Formula; System; Theory; Remark; C_Q(¹¹⁵In) [MHz]; EFG asymmetry parameter η
InGaZnO4 quenched into the amorphous state at 3 K ps⁻¹; "In atom (neighbours O at 2.05, 2.10, 2.12, 2.15 and 2.25 Å; nearest metal Ga at 3.02 Å; 2.12 Å from the defect) at an O vacancy (charge +2; the missing O was bonded to 1 In, 1 Ga and 2 Zn; nearest metals Ga at 1.9 Å, In at 2.1 Å, Zn at 2.5 Å, Zn at 2.5 Å and In at 3.7 Å)"; HSE06 on r²SCAN geometries; "such values missed their lab check, which had only other elements; a learned potential made the glass"; -118; 0.44